{"formula": "AlC2P", "sg": "Pmc21, orthorhombic", "xc": "DFT (r2SCAN)", "density ρ [g/cm3]": 3.24, "decomposition energy (negative if stable) [meV atom⁻¹]": 284, "cohesive energy (E_coh) [eV atom⁻¹]": 5.64}
{"formula": "BeAlAsTe", "sg": "R3m", "xc": "DFT (r2SCAN)", "density ρ [g/cm3]": 4.34, "cohesive energy (E_coh) [eV atom⁻¹]": 3.66}
{"formula": "Rb4O", "sg": "I4/mmm, tetragonal", "xc": "r2SCAN+rVV10", "density ρ [g/cm3]": 2.23, "decomposition energy (negative if stable) [meV atom⁻¹]": 45, "cohesive energy (E_coh) [eV atom⁻¹]": 1.87, "D(E_F) [per eV per atom]": 0.47}
{"formula": "Pd2Al2O7", "sg": "C2/m, monoclinic", "xc": "DFT (r2SCAN)", "density ρ [g/cm3]": 4.70, "decomposition energy (negative if stable) [meV atom⁻¹]": 31, "cohesive energy (E_coh) [eV atom⁻¹]": 4.92}
{"formula": "SrLaSn2SiP3S12", "sg": "P1", "xc": "DFT (r2SCAN)", "density ρ [g/cm3]": 3.39, "decomposition energy (negative if stable) [meV atom⁻¹]": 17, "cohesive energy (E_coh) [eV atom⁻¹]": 4.08}
{"formula": "Sr3LaO4", "sg": "P4/mmm", "xc": "DFT (r2SCAN)", "density ρ [g/cm3]": 5.66, "decomposition energy (negative if stable) [meV atom⁻¹]": 44, "D(E_F) [per eV per atom]": 0.17}
{"formula": "NaPbPd6O8", "sg": "Pm-3, cubic", "xc": "DFT (r2SCAN)", "density ρ [g/cm3]": 8.58, "decomposition energy (negative if stable) [meV atom⁻¹]": 29, "cohesive energy (E_coh) [eV atom⁻¹]": 4.00, "D(E_F) [per eV per atom]": 0.60}
{"formula": "Sr4TiTa3O12", "sg": "P4/mmm", "xc": "DFT (r2SCAN)", "density ρ [g/cm3]": 7.30, "decomposition energy (negative if stable) [meV atom⁻¹]": 32, "cohesive energy (E_coh) [eV atom⁻¹]": 6.73, "D(E_F) [per eV per atom]": 0.19}
{"formula": "MgAl3GeN5", "sg": "Pmn21", "xc": "DFT (r2SCAN)", "density ρ [g/cm3]": 3.77, "decomposition energy (negative if stable) [meV atom⁻¹]": 9, "cohesive energy (E_coh) [eV atom⁻¹]": 5.29}
{"formula": "Ba2LaAuO4(O2)", "sg": "Pc, monoclinic", "xc": "DFT (r2SCAN)", "density ρ [g/cm3]": 7.00, "decomposition energy (negative if stable) [meV atom⁻¹]": 42, "cohesive energy (E_coh) [eV atom⁻¹]": 5.08}
{"formula": "Mn2Ni8Ga3Al2Si", "sg": "R-3m", "xc": "DFT (r2SCAN)", "density ρ [g/cm3]": 7.70, "cohesive energy (E_coh) [eV atom⁻¹]": 4.47, "D(E_F) [per eV per atom]": 0.465}
{"formula": "β-V2O5", "sg": "P21/m", "xc": "r2SCAN+rVV10", "density ρ [g/cm3]": 3.87, "decomposition energy (negative if stable) [meV atom⁻¹]": 16, "cohesive energy (E_coh) [eV atom⁻¹]": 5.94, "expt.": "V2O5 (Pmmn): cohesive energy = 5.56 eV per atom; V2O5 (orthorhombic, Pmmn): density = 3.352 g/cm³ (298 K)"}
{"formula": "ZnInAlO4", "sg": "P2/m, monoclinic", "xc": "DFT (r2SCAN)", "density ρ [g/cm3]": 5.75, "decomposition energy (negative if stable) [meV atom⁻¹]": 46, "cohesive energy (E_coh) [eV atom⁻¹]": 4.97}
{"formula": "palladium(IV) oxide (PdO2)", "sg": "Pnnm, orthorhombic", "xc": "r2SCAN+rVV10", "density ρ [g/cm3]": 7.41, "decomposition energy (negative if stable) [meV atom⁻¹]": -34, "cohesive energy (E_coh) [eV atom⁻¹]": 3.89, "expt.": "PdO2 (rutile, P42/mnm): density = 7.44 g/cm³ (powder, pycnometric)"}
{"formula": "LuZrCo4", "sg": "F-43m", "xc": "DFT (r2SCAN)", "density ρ [g/cm3]": 9.79, "cohesive energy (E_coh) [eV atom⁻¹]": 5.02, "D(E_F) [per eV per atom]": 0.782}
{"formula": "Sc3ZnAl7Ge", "sg": "Pmmm, orthorhombic", "xc": "DFT (r2SCAN)", "density ρ [g/cm3]": 3.78, "decomposition energy (negative if stable) [meV atom⁻¹]": 22, "cohesive energy (E_coh) [eV atom⁻¹]": 4.01, "D(E_F) [per eV per atom]": 0.33}
{"formula": "Tb2MnVO8", "sg": "I-4m2, tetragonal", "xc": "DFT (r2SCAN)", "density ρ [g/cm3]": 5.74, "decomposition energy (negative if stable) [meV atom⁻¹]": 27}
{"formula": "LaNiGa2", "sg": "C2/m, monoclinic", "xc": "DFT (r2SCAN)", "density ρ [g/cm3]": 7.08, "cohesive energy (E_coh) [eV atom⁻¹]": 4.24, "D(E_F) [per eV per atom]": 0.654}
{"formula": "SnC2NH8I3", "sg": "Pm, monoclinic", "xc": "optB86b-vdW", "density ρ [g/cm3]": 3.44, "decomposition energy (negative if stable) [meV atom⁻¹]": 40}
{"formula": "ScIr3B", "sg": "Pm-3m", "xc": "DFT (r2SCAN)", "density ρ [g/cm3]": 15.05, "cohesive energy (E_coh) [eV atom⁻¹]": 7.02, "D(E_F) [per eV per atom]": 0.417}
{"formula": "Er2SnS5", "sg": "Imm2, orthorhombic", "xc": "DFT (r2SCAN)", "density ρ [g/cm3]": 4.95, "decomposition energy (negative if stable) [meV atom⁻¹]": 33}
{"formula": "AgB3O5", "sg": "Pna21, orthorhombic", "xc": "DFT (r2SCAN)", "density ρ [g/cm3]": 4.03, "decomposition energy (negative if stable) [meV atom⁻¹]": 23, "cohesive energy (E_coh) [eV atom⁻¹]": 6.13}
{"formula": "RbRu2O6", "sg": "Fd-3m, cubic", "xc": "DFT (r2SCAN)", "density ρ [g/cm3]": 4.98, "decomposition energy (negative if stable) [meV atom⁻¹]": 23, "cohesive energy (E_coh) [eV atom⁻¹]": 4.57, "D(E_F) [per eV per atom]": 0.33}
{"formula": "LiAlWSiN4", "sg": "R3m, rhombohedral", "xc": "DFT (r2SCAN)", "density ρ [g/cm3]": 6.31, "decomposition energy (negative if stable) [meV atom⁻¹]": 97, "cohesive energy (E_coh) [eV atom⁻¹]": 5.74}
{"formula": "In2GeCl6", "sg": "Fm-3m, cubic", "xc": "r2SCAN+rVV10", "density ρ [g/cm3]": 3.82, "decomposition energy (negative if stable) [meV atom⁻¹]": 238, "cohesive energy (E_coh) [eV atom⁻¹]": 2.97}
{"formula": "ThZnSbN", "sg": "P4/nmm", "xc": "DFT (r2SCAN)", "density ρ [g/cm3]": 8.48, "decomposition energy (negative if stable) [meV atom⁻¹]": -68, "cohesive energy (E_coh) [eV atom⁻¹]": 4.85}
{"formula": "Ca4Sc3N5", "sg": "Immm, orthorhombic", "xc": "DFT (r2SCAN)", "density ρ [g/cm3]": 3.03, "decomposition energy (negative if stable) [meV atom⁻¹]": 126, "cohesive energy (E_coh) [eV atom⁻¹]": 5.11, "D(E_F) [per eV per atom]": 0.18}
{"formula": "ZnSi2PN5", "sg": "P21", "xc": "DFT (r2SCAN)", "density ρ [g/cm3]": 3.84, "decomposition energy (negative if stable) [meV atom⁻¹]": 134, "cohesive energy (E_coh) [eV atom⁻¹]": 5.04}
{"formula": "LiSi2BN4", "sg": "Pmn21, orthorhombic", "xc": "DFT (r2SCAN)", "density ρ [g/cm3]": 3.24, "decomposition energy (negative if stable) [meV atom⁻¹]": 132, "cohesive energy (E_coh) [eV atom⁻¹]": 5.74}
{"formula": "LiB2C2", "sg": "P-3m1, trigonal", "xc": "DFT (r2SCAN)", "density ρ [g/cm3]": 2.06, "decomposition energy (negative if stable) [meV atom⁻¹]": 262, "cohesive energy (E_coh) [eV atom⁻¹]": 5.87, "D(E_F) [per eV per atom]": 0.24}
{"formula": "K2CaPb(CO3)2F2", "sg": "Pmm2", "xc": "rev-vdW-DF2", "density ρ [g/cm3]": 3.72}
{"formula": "magnesium diiodide (MgI2)", "sg": "P42/mnm, tetragonal", "xc": "DFT (r2SCAN)", "density ρ [g/cm3]": 4.35, "decomposition energy (negative if stable) [meV atom⁻¹]": 73, "cohesive energy (E_coh) [eV atom⁻¹]": 2.56, "expt.": "MgI2 (P-3m1): density = 4.43 g/cm³ (298 K), cohesive energy = 180 kcal/mol, or 2.602 eV per atom"}